Simulation summary

| Compound | Symmetry | System | Theory | Remark | Result |
|---|---|---|---|---|---|
| Zn₄AuAgRh₆ | I4/mmm | - | PET-OMat-S (machine-learned potential) | - | elastic constant C44 97.15 GPa; Poisson's ratio (Hill average) 0.344; longitudinal speed of sound in a polycrystal 4.577 km/s; transverse speed of sound in a polycrystal 2.234 km/s; elastic Debye temperature 305.9 K |
| SnRh₇ | Fm3̄m | - | RPA@r2SCAN | doubtful: it includes the strain energy of another functional's geometry | formation energy -0.2 eV per atom |
| Mg₆Ba₅ | P6̄m2 | - | GGA-PBEsol | - | bulk modulus 18 GPa |
| AlCoNbLi | F4̄3m | -2.4% uniaxial strain parallel to [110] | GGA-PBEsol | - | onset of strong absorption (10 per μm) 1.225 eV; reflectance at 589 nm 67.37 %; refractive index at 589 nm 5.428; extinction coefficient at 589 nm 5.023; refractive index at 193 nm 1.746; extinction coefficient at 193 nm 2.508 |
| BaK₂SiSe₄ | I4̄2m | - | r²SCAN | - | volume 34 Å³ per atom |
| W₃TaS₈ | Imm2 | at a pressure of 3 GPa | r2SCAN+D3(BJ) | - | density of states within about 0.4 eV of the Fermi level 0.223 states/eV per atom |
| Ni₂S | Cmcm | - | HSE06 | - | computed band gap 0.0 eV |
| Pt₅GeP | P4/mmm | lattice fixed to that of Pt₅SnP | r2SCAN+rVV10 | - | density of states within about 0.2 eV of the Fermi level 0.435 states/eV per atom |